First-principles data

With r2SCAN+rVV10, we obtain for Pnma Ca2SiO4(010) on I-42d CuBSe2(101) a W_sep of 1.33 J/m², a shortest interfacial contact distance of 1.38 angstrom and an interface dipole potential step ΔV of -3.20 eV.
With HSE06 + SOC, we obtain for the In0.5Ga0.5As0.9375P0.0625/In0.375Al0.625As0.875P0.125 heterojunction on a (001) InP substrate a CBO (In0.375Al0.625As0.875P0.125 relative to In0.5Ga0.5As0.9375P0.0625) of 0.690 eV, a VBO (In0.5Ga0.5As0.9375P0.0625 relative to In0.375Al0.625As0.875P0.125) of 0.284 eV, a calculated energy gap of In0.5Ga0.5As0.9375P0.0625 of 0.698 eV and a calculated energy gap of In0.375Al0.625As0.875P0.125 of 1.67 eV.
With r2SCAN+rVV10 with HSE06 band edges, we obtain for c-BN(110) covered by cubic FeCo(110) (remark: this method failed a lab check: a barrier's change between two metals on one substrate) an n-SBH of 2.90 eV and a p-SBH of 2.90 eV.
Calculations on rock-salt lithium iodide (100)/tetragonal AlInAs2(001) [zincblende (100)] with r2SCAN+rVV10 with HSE06 band edges yield a VBO (LiI relative to AlInAs2) of -1.36 eV and a CBO (LiI relative to AlInAs2) of 2.20 eV.
Calculations on cubic zinc sulfide (100) on top of γ-Bi2MoO6(100) with r2SCAN+rVV10 yield a W_sep of 1.14 J/m², a shortest interfacial contact distance of 1.95 angstrom and an interface dipole potential step ΔV of 1.19 eV.
When Sc2O3 (bixbyite, Ia-3) is measured, the band gap is 6.3 eV. Calculations on Sc2O3 [R-3c, no. 167] with GW (G0W0 from r2SCAN) yield a calculated energy gap of 6.81 eV.
Calculations on 4H silicon carbide (0001)A/orthorhombic AlGaN2(010) [wurtzite (10-10)], lattice match 4 with r2SCAN+rVV10 with HSE06 band edges yield a VBO (SiC relative to AlGaN2) of 1.47 eV and a CBO (SiC relative to AlGaN2) of 0.219 eV.
With DFT-r2SCAN, we obtain for HfTiC2 [R-3m] a calculated energy gap of 0.00 eV.
With r2SCAN+rVV10, we obtain for trigonal tellurium(10-10) on top of cubic beryllium sulfide (110) a W_sep of 0.217 J/m², a shortest interfacial contact distance of 3.29 angstrom and an interface dipole potential step ΔV of -0.113 eV.
With r2SCAN+rVV10 with HSE06 band edges, we obtain for rock-salt lithium fluoride (100)/cubic zinc sulfide (100), lattice match 2 a VBO (LiF relative to ZnS) of -4.10 eV and a CBO (LiF relative to ZnS) of 4.35 eV.
With r2SCAN+rVV10, we obtain for tetragonal ditantalum silicide (101) on top of rock-salt magnesium oxide (100) a shortest interfacial contact distance of 2.14 angstrom and an interface dipole potential step ΔV of 2.10 eV.
With DFT-r2SCAN, we obtain for the (100) surface of Sc6Tl2O [Fm-3m] a surface energy σ of 1.23 J/m².
Calculations on Ti9C4 [P31m] with DFT-r2SCAN (remark: the magnetic order is undecided) yield a largest atomic magnetic moment of 0.18 μB, a magnetization of 0.00 T, a Fermi-level spin polarization magnitude of 0.00 % and an energy advantage of parallel spin alignment over the best alternative arrangement of -1 meV per magnetic atom.
Calculations on Ag on CdSe(0001) with DFT-r2SCAN yield an areal energy density of the interface of 0.562 J/m².
As measured, Zn2SnO4 (spinel, Fd-3m) has a density of 6.393 g/cm³ (X-ray density). Calculations on Zn2SnO4 [P4122] with DFT-r2SCAN yield a calculated density of 6.42 g/cc, an energy relative to competing phases of 8 meV atom⁻¹ and an atomization energy per atom of 4.24 eV/atom.
With r2SCAN+rVV10, we obtain for P4/nmm HfSiS(001) on R-3c Al2O3(01-12) a shortest interfacial contact distance of 2.42 angstrom and an interface dipole potential step ΔV of 0.0351 eV.